DFT results

Crystal & Space group & System & Method & Remark & Result \\
\hline
La3Cu2Sn2 & Immm & (100) surface, 4.4 Å film & r2SCAN+D3(BJ)-ATM & doubtful: it includes the strain energy of another functional's geometry & surface formation energy 1.1 J/m2 \\
Mg3RhCu2 & P4/mmm & (110) surface, 11.1 Å film & GGA-PBEsol & doubtful & average DOS within approximately ±0.2 eV of the Fermi level 0.492 states/eV per atom \\
Nb2Cr3Fe & R-3m & tungsten substituting for niobium (W_Nb), on 1 of 8 sublattice sites & GGA-PBEsol & - & average DOS within approximately ±0.4 eV of the Fermi level 1.301 states/eV per atom; near-E_F spin polarization 4.54 %; total spin magnetic moment of the cell 6.053 Bohr magnetons; largest single-site spin moment (m_max) 0.980 Bohr magnetons \\
CaMg2MnSe4 & Fmmm & bismuth substituting for selenium (Bi_Se) (next to 1 Ca, 4 Mg and 1 Mn), on 1 of 16 sublattice sites & r²SCAN & - & substitution energy E_sub 3.5 eV \\
Ca3YIn12 & P4/mmm & neutral indium monovacancy (V_In) (site 2 of 5), 32 atoms per supercell, pure elements as reference & r²SCAN & - & E_f 1.0 eV \\
Rb2AuCuTe2 & - & (100)-oriented slab, thickness: approx. 8 Å, indexing: ordered cell & TASK & doubtful & fraction of incident light absorbed by the unsupported film at 589 nm 0.956 % \\
Fr3Bi & Fm-3m & - & PET-MAD-S 1.6 (machine-learned potential) & - & formation energy -0.3 eV per atom \\
Mg6MnO8 & Fm-3m & neutral O vacancy (5-fold site), 30-atom cell & LDA & - & theoretical HOMO-LUMO gap 0.000 eV \\